DFT results

PBEsol (partly with r2SCAN force constants) + T-matrix and Boltzmann transport run on beta-Ga2O3 (C2/m), Zr on Ga's site, octahedral Ga site, charge +1, no free-carrier scattering, 1e20 defects/cm³ (remark: the same calculation in r2SCAN missed its lab check on dopants that give free carriers; the defect's scattering is probably a little low; the longest shear waves are probably too slow) finished: mean phonon-defect scattering rate τ⁻¹ at 1 THz from the force-constant perturbation VK alone = 0.19 ns⁻¹
r2SCAN + T-matrix and Boltzmann transport run on 3C-SiC (F-43m), Fe on Si's site, charge +1, 1 unpaired electron, no free-carrier scattering, 1e20 defects/cm³ (remark: this method missed its lab check on dopants that give free carriers; the defect's scattering is probably a little low; leaves out scattering by the defect's spin or reorientation) finished: mean phonon-defect scattering rate τ⁻¹ at 2 THz from the force-constant perturbation VK alone = 0.062 ns⁻¹, mean phonon-defect scattering rate τ⁻¹ at 3 THz from the force-constant perturbation VK alone = 0.33 ns⁻¹, mean phonon-defect scattering rate τ⁻¹ at 4 THz from the force-constant perturbation VK alone = 1.1 ns⁻¹, mean phonon-defect scattering rate τ⁻¹ at 6 THz from the force-constant perturbation VK alone = 5.6 ns⁻¹, mean phonon-defect scattering rate τ⁻¹ at 8 THz from the force-constant perturbation VK alone = 48 ns⁻¹, mean phonon-defect scattering rate τ⁻¹ at 12 THz from the force-constant perturbation VK alone = 52 ns⁻¹